Simulation summary

We ran ωB97X-D3(BJ) on gaseous RhH(PF3)2⁺ (doublet, cation of: hydridobis(trifluorophosphine)rhodium) and found that its Rh-H distance is 1.511 Å, its Rh-P distance (center to ligand) is 2.303 Å, its H-Rh-P angle is 83 degrees and its P-Rh-P angle is 165 degrees. We ran ωB97X-D3(BJ) on gaseous RhH2F⁻ (doublet, anion of: fluorodihydridorhodium) and found that its Rh-H distance (center to ligand) is 1.551 Å, its Rh-F distance is 2.075 Å, its smallest F-Rh-H angle is 146 degrees, its largest F-Rh-H angle is 147 degrees and its H-Rh-H angle is 67 degrees. We ran ωB97X-D3(BJ) on RhCl₃ + Si₂H₆ → RhHCl₂ + SiH₃SiH₂Cl (gas-phase ligand exchange) and found that its Rh-H distance (new bond in the first product) is 1.51 Å, its Rh-H Mayer bond order (new bond in the first product) is 0.94, its Hirshfeld charge on the Rh in the first product is 0.44 e, its Si-Cl distance (new bond in the second product) is 2.06 Å, its Si-Cl Mayer bond order (new bond in the second product) is 1.11 and its Hirshfeld charge on the Si at the reaction site in the second product is 0.25 e.